Calculated properties

## AlEt3 adsorbed on hydroxylated monoclinic HfO2(-111), with 2.3 terminal OH, 2.3 bridging OH and 2.3 H2O per nm², coverage 0.76 per nm², intact
ωB97M-V//r²SCAN+rVV10 results
remark: not checked against measurements; counts from the monomer, though the vapour can be largely dimers; a bond of the surface opens
energy of adsorption, negative when adsorption is favorable: -1.89 eV

## silicon, (Ge_{Si}–V_{Si}) defect complex, charge -1, spin 3/2, about C3v symmetry
PBEsol on HSE06 geometries results
remark: the ground state is unsure
total net spin on germanium atoms: 0.24 electrons
total net spin on silicon atoms: 2.76 electrons

## RuAl(110) (clean surface), O atom (bonded to C, and to Al and Ru of the surface) of intact adsorbed EtCOOH, coverage 1.00 per nm²
r²SCAN on r²SCAN+rVV10 geometries results
initial-state Bader charge of O (no core hole): -1.29 e
q_Bader(O) with the core hole (hole charge included): -0.82 e
Bader electron gain ΔN of the adsorbate in response to core ionization (overestimates the transferred charge): 0.60

## SiFCH₃ on the Ru/Si-terminated CsCl-type RuSi(110) surface
rev-vdW-DF2 results
remark: this method missed its lab check
ΔE_f [CH₄(g)/SiH₄(g)/HF(g)/H₂(g) reference]: -1.97 eV

## intermediate IM1 of aqueous-phase Si–N cleavage by H₃PO₄ in the Si3N4 model cluster Si(NH₂)₂F-NHSiH₃, 1 further explicit water, etchant at 1 mol/L, associative path; at this point: adduct
B3LYP-D4/C-PCM results
Si–N(leaving group) distance: 1.716 angstrom
silicon–oxygen distance in the new bond: 1.786 angstrom
bond angle between the newly attached and departing groups: 91 °

## reaction TiBr4* + SiCl3* → TiBr3* + SiBrCl3* on Si-terminated TiSi(210) (axes b < c < a)
harmonic transition-state theory on RPBE//rev-vdW-DF2 results
remark: close to its periodic image, so may depend on the cell's size; a lower path, on which other bonds change too, may exist; the barrier may be too low, as DFT didn't follow the whole path
common logarithm of the rate constant of the forward reaction in s⁻¹ per site, at 200 °C and unit coverages: -10.1
common logarithm of the rate constant of the forward reaction in s⁻¹ per site, at 300 °C and unit coverages: -6.3
common logarithm of the rate constant of the forward reaction in s⁻¹ per site, at 400 °C and unit coverages: -3.6
log10 of the site-normalized backward rate constant in s⁻¹ at unit coverages, 300 °C: -0.4

## amorphous ternary In-Sn-O oxide, In:Sn = 9:1 by atom count
HSE06 results
remark: a learned potential made the glass; not checked against measurements; this method's gaps are too narrow, to judge by measurements on In-Ga-Zn oxides; larger cells give narrower gaps
computed band gap counting localised tail states as part of the bands: 1.94 eV

## Cl on O's site in amorphous In-Ga-Zn oxide (In:Ga:Zn = 5:1:3)
r2SCAN results
remark: a learned potential made the glass; not checked against measurements; the sites that gave a value needn't be typical
σ(ΔE_rxn) over sites for filling V_O from ½Cl₂ (q = 0 → +1, E_F = E_C): 0.57 eV
σ(ΔE_rxn) over sites for filling V_O from ½Cl₂ (q = +2 → +1, E_F = E_C): 0.81 eV

## a Ga dangling bond (backed by two As and one O) near the interface of Al2O3 on Ga-terminated GaAs(001), 0.5 Å into the GaAs from interface 2, the lower cation-terminated (001) face of GaAs against Al2O3, total charge 0, reaction: Ga• + HF → Ga-F + H
r²SCAN+rVV10 results
remark: one path at one site in one model; the released atom ends up bonded, not free; not checked against measurements
forward reaction barrier: 0.11 eV

## unsupported 6-cation-layer Hf₀.₅Zr₀.₅O₂ (010) slab cleaved from the monoclinic P21/c phase, Hf and Zr in alternate planes, with 2 × (O added as a peroxide) on each face per 27 Å² cell
r²SCAN+rVV10 results
remark: not checked against measurements
relative change in interlayer spacing from the bulk value for cation layers 1 and 2 (layer 1 at the surface, mean of the two faces): -9.4 %
relative change in interlayer spacing from the bulk value for cation layers 2 and 3 (layer 1 at the surface, mean of the two faces): 1.6 %
relative change in interlayer spacing from the bulk value for cation layers 3 and 4 (layer 1 at the surface, mean of the two faces): -0.7 %

## cubic molybdenum (Im3̄m, No. 229), Cr substituting for Mo at the (112) coherent twin boundary
r2SCAN results
Q_Bader(Cr), site nearest the fault plane: 0.35 e
nearest-neighbour distance of Cr at the site closest to the fault plane: 2.729 angstrom
QTAIM charge of Cr at a site remote from the fault: 0.25 e
shortest bond length of Cr in the bulk-like region away from the fault: 2.693 angstrom
ΔV_rel at a site remote from the fault plane: -3.7 Å3

## surface step C₂H₅* + O* → C₂H₄* + OH* on the (211) face of iridium
optB88-vdW//rev-vdW-DF2 results
remark: not checked against measurements
energy of reaction with all species adsorbed separately: -0.41 eV